First-principles data

Calculations on RuAsSe [P-1] with r2SCAN+rVV10 yield a theoretical density of 8.03 g/cm3 and a cohesion energy of 4.68 eV atom⁻¹. In experiments on RuAsSe (arsenopyrite type, P21/c), the density is 8.11 g/cm³ (298 K, X-ray density).
Calculations on AcKO₂ [P2₁/c] with r2SCAN+rVV10 yield a theoretical density of 6.40 g/cm3 and a cohesion energy of 5.33 eV atom⁻¹.
With DFT (r2SCAN), we obtain for B₄OsW [P-6m2] a theoretical density of 12.51 g/cm3, a decomposition energy (negative if stable) of 61 meV atom⁻¹, a cohesion energy of 7.11 eV atom⁻¹ and an electronic DOS g(EF) of 0.29 per eV per atom.
Calculations on Cu₂GeO₄Zn [P2/m] with DFT (r2SCAN) yield a theoretical density of 6.20 g/cm3, a decomposition energy (negative if stable) of 39 meV atom⁻¹ and a cohesion energy of 4.32 eV atom⁻¹.
With r2SCAN+rVV10, we obtain for C17H50Br [P1] a theoretical density of 0.91 g/cm3, a decomposition energy (negative if stable) of 43 meV atom⁻¹, a cohesion energy of 3.86 eV atom⁻¹ and an electronic DOS g(EF) of 0.02 per eV per atom.
Calculations on CrF₂ [P4₂/mnm] with r2SCAN+U yield a theoretical density of 3.59 g/cm3 and a decomposition energy (negative if stable) of 58 meV atom⁻¹. As measured, CrF2 (P21/c) has a density of 3.79 g/cm³ (298 K).
With r2SCAN+D4, we obtain for F₂N₂Y₂Zr [R-3m] a theoretical density of 5.93 g/cm3 and an electronic DOS g(EF) of 0.182 per eV per atom.
Calculations on GaNi₃Te₂ [P6₃/mmc] with r2SCAN+rVV10 yield a theoretical density of 8.49 g/cm3, a decomposition energy (negative if stable) of 87 meV atom⁻¹, a cohesion energy of 4.02 eV atom⁻¹ and an electronic DOS g(EF) of 0.52 per eV per atom.
Calculations on Al₅LiS₈ [P4₃32] with DFT (r2SCAN) yield a theoretical density of 2.64 g/cm3, a decomposition energy (negative if stable) of 27 meV atom⁻¹ and a cohesion energy of 4.37 eV atom⁻¹. When Li0.5Al2.5S4 (alloy, spinel, Fd-3m) is measured, the density is 2.65 g/cm³ (X-ray density).
Calculations on B4As3P [Pmn21] with DFT (r2SCAN) yield a theoretical density of 4.72 g/cm3, a decomposition energy (negative if stable) of 35 meV atom⁻¹ and a cohesion energy of 4.78 eV atom⁻¹.
Calculations on Hf2B2N [R-3m] with DFT (r2SCAN) yield a theoretical density of 12.28 g/cm3, a decomposition energy (negative if stable) of 47 meV atom⁻¹, a cohesion energy of 7.34 eV atom⁻¹ and an electronic DOS g(EF) of 0.18 per eV per atom.
With DFT (r2SCAN), we obtain for Lu₃Pt₄ [R-3] a theoretical density of 15.98 g/cm3, a decomposition energy (negative if stable) of -4 meV atom⁻¹, a cohesion energy of 6.39 eV atom⁻¹ and an electronic DOS g(EF) of 0.33 per eV per atom.
Calculations on AgAuZn₂ [I-4m2] with DFT (r2SCAN) yield a theoretical density of 11.59 g/cm3, a decomposition energy (negative if stable) of 12 meV atom⁻¹, a cohesion energy of 2.46 eV atom⁻¹ and an electronic DOS g(EF) of 0.19 per eV per atom.
With DFT (r2SCAN), we obtain for C₄Cl₂Zr₅ [P-3m1] a theoretical density of 5.53 g/cm3, a decomposition energy (negative if stable) of 19 meV atom⁻¹, a cohesion energy of 6.91 eV atom⁻¹ and an electronic DOS g(EF) of 0.49 per eV per atom.
With DFT (r2SCAN), we obtain for InNbO₃ [Fd-3m] a theoretical density of 5.74 g/cm3, a decomposition energy (negative if stable) of 69 meV atom⁻¹, a cohesion energy of 5.75 eV atom⁻¹ and an electronic DOS g(EF) of 0.05 per eV per atom.
Calculations on LiPd2Ga [P4/mmm] with DFT (r2SCAN) yield a theoretical density of 8.84 g/cm3, a decomposition energy (negative if stable) of 27 meV atom⁻¹, a cohesion energy of 3.83 eV atom⁻¹ and an electronic DOS g(EF) of 0.20 per eV per atom.
With DFT (r2SCAN), we obtain for Al₂Mo₃O₁₂ [R-3] a theoretical density of 3.30 g/cm3, a decomposition energy (negative if stable) of -27 meV atom⁻¹ and a cohesion energy of 5.88 eV atom⁻¹.
Calculations on LiO₃V [Pbcn] with DFT (r2SCAN) yield a theoretical density of 2.98 g/cm3, a decomposition energy (negative if stable) of 6 meV atom⁻¹ and a cohesion energy of 5.48 eV atom⁻¹. In experiments on LiO3V (monoclinic, C2/c), the density is 3.0005 g/cm³.
With DFT (r2SCAN), we obtain for As₂Cu₂Sr [C2/m] (spin polarisation off) a theoretical density of 6.45 g/cm3, a cohesion energy of 3.67 eV atom⁻¹ and an electronic DOS g(EF) of 0.226 per eV per atom.
With DFT (r2SCAN), we obtain for Sc2PdSi3 [P63/mmc] a theoretical density of 4.59 g/cm3, a decomposition energy (negative if stable) of 29 meV atom⁻¹, a cohesion energy of 5.17 eV atom⁻¹ and an electronic DOS g(EF) of 0.27 per eV per atom.
With HSE06+D3, we obtain for In₂Te₃ [R-3m] a theoretical density of 7.05 g/cm3 and a decomposition energy (negative if stable) of 27 meV atom⁻¹. When In2Te3 (F-43m) is measured, the density is 5.78 g/cm³ (300 K).
With DFT (PBEsol), we obtain for AlGe₄Pr₂ [Pnma] a theoretical density of 6.63 g/cm3 and an electronic DOS g(EF) of 0.32 per eV per atom.
With DFT (r2SCAN), we obtain for PbPtTi [F-43m] a theoretical density of 12.00 g/cm3 and a cohesion energy of 5.02 eV atom⁻¹.
With DFT (r2SCAN), we obtain for BeFSbSr [P4/nmm] a theoretical density of 4.91 g/cm3, a decomposition energy (negative if stable) of 29 meV atom⁻¹ and a cohesion energy of 4.13 eV atom⁻¹.
Calculations on As₅La₅Sb₃₈ [P4/mmm] (spin polarisation off) with r2SCAN+rVV10 yield a theoretical density of 6.73 g/cm3, a cohesion energy of 3.30 eV atom⁻¹ and an electronic DOS g(EF) of 0.39 per eV per atom.
With DFT (r2SCAN), we obtain for LuBi3O6 [Ia-3] a theoretical density of 9.18 g/cm3, a decomposition energy (negative if stable) of 97 meV atom⁻¹ and a cohesion energy of 4.65 eV atom⁻¹.
Calculations on Fe2B5C7 [Amm2] with DFT (PBEsol) yield a theoretical density of 3.77 g/cm3, a decomposition energy (negative if stable) of 235 meV atom⁻¹ and an electronic DOS g(EF) of 0.25 per eV per atom.
With DFT (r2SCAN), we obtain for Na₃O₂₄Rh₅Sm₅Ta₃ [P2₁/m] a theoretical density of 7.96 g/cm3 and a decomposition energy (negative if stable) of 22 meV atom⁻¹.
Calculations on IrLiSbSc [F-43m] with DFT (r2SCAN) yield a theoretical density of 9.20 g/cm3, a decomposition energy (negative if stable) of 37 meV atom⁻¹ and a cohesion energy of 4.70 eV atom⁻¹.
Calculations on GaN₃V₄ [P-6m2] with DFT-LDA yield a theoretical density of 6.92 g/cm3, a decomposition energy (negative if stable) of 30 meV atom⁻¹ and an electronic DOS g(EF) of 0.23 per eV per atom.
Calculations on MgN₄Ti₃ [R-3m] with DFT (r2SCAN) yield a theoretical density of 4.84 g/cm3, a decomposition energy (negative if stable) of 6 meV atom⁻¹, a cohesion energy of 6.13 eV atom⁻¹ and an electronic DOS g(EF) of 0.28 per eV per atom.
Calculations on As₂Te₃ [Pnn2] with r2SCAN+rVV10 yield a theoretical density of 5.76 g/cm3, a decomposition energy (negative if stable) of 29 meV atom⁻¹ and a cohesion energy of 2.70 eV atom⁻¹. As measured, As2Te3 (C2/m) has a cohesive energy of 2.64 eV per atom (heats of formation). As measured, As2Te3 (monoclinic, C2/m) has a density of 6.25 g/cm³.